First-principles data

DFT (r2SCAN) run on amorphous In-Zn mixed oxide with a molar In-to-Zn ratio of 1:1, Zn atom (bonded to 5 O; 3.95 Å from the defect) at interstitial H (charge -1; as a hydroxyl; nearest metals Zn at 2.5 Å, Zn at 2.7 Å, In at 2.8 Å, In at 2.8 Å and In at 3.0 Å) (remark: not checked against measurements; a learned potential made the glass; it may ionize in a larger cell; metals trap two of the electrons, and in HSE06 such forms are almost never as stable as charge +1; without the cell's charged background, about 0.2 eV higher per unit of positive charge; with the core hole its sign may differ) finished: initial-state Zn 1s binding-energy shift (relative to its element's mean in the defect-free film) = -0.03 eV, initial-state Zn 1s binding-energy shift (relative to the same atom without the defect) = 0.12 eV
ωB97X-D3(BJ) run on gaseous VO(OEt)3⁺, doublet, cation of: triethoxooxovanadium finished: lowest Hirshfeld spin population on one ethoxo ligand = 0.00, highest Hirshfeld spin population on one ethoxo ligand = 0.95
LAK on r2SCAN geometries run on amorphous In-Ga mixed oxide with a molar In-to-Ga ratio of 1:5, In atom (bonded to 6 O at 2.09 to 2.52 Å), defect-free quenched configuration #5 (remark: such values missed their lab check, which had only other elements; a learned potential made the glass) finished: quadrupole coupling C_Q of ¹¹⁵In = 242 MHz
rev-vdW-DF2 run on SiH₂OC(CF₃)(CHC(CF₃)(O))(ads) on Ir(100) finished: net Bader charge on the adsorbate = -0.27 e, work function change on adsorption (one adsorbate per 1.86 nm²) = 0.07 eV, highest harmonic wavenumber of the adsorbate = 2967 cm-1